| compound | space group | case | method | remark | result |
|---|---|---|---|---|---|
| CuVP2S6 | P1 | - | r2SCAN+rVV10 | - | formation enthalpy -0.53 eV/atom |
| G-phase Ta6Co16Si7 | - | - | r2SCAN+DMFT at 600 K with a fixed double counting, paramagnetic | - | E_g (DMFT, paramagnetic) 0.0 eV; mass enhancement m*/m from DFT+DMFT 1.32; DMFT Sommerfeld coefficient per mole of formula units 72.9 mJ/(mol K²); DMFT instantaneous local magnetic moment 1.369 μ_B; DMFT persistent local moment 0.18 μ_B |
| Cr8O21 | P-1 | - | r2SCAN+U | not an altermagnet | current spin polarization P (maximized over direction) 0.00 %; maximum altermagnetic spin splitting 0.00 eV; average altermagnetic spin splitting 0.000 eV |
| HfCd | P4/nmm | - | optB86b-vdW | - | total magnetic moment per atom 0.00 μ_B/atom |
| CdZn2O3 | Imm2 | - | the RPA on the bulk modulus (on r2SCAN's orbitals) | - | bulk modulus in the random-phase approximation 133 GPa |
| alpha-LiAlH4 | P21/c | (100) surface | r2SCAN | - | surface energy 0.22 J m-2 |
| Tb4Rh7Sb6 | Im-3m | - | r2SCAN | - | crystal density 10.33 g/cm^3; decomposition energy (negative if stable) -37 meV per atom; density of states at the Fermi level 0.47 per eV per atom |
| Ag2MnF6(0001) slab | P-3 | - | r2SCAN+U | - | surface energy 0.27 J m-2 |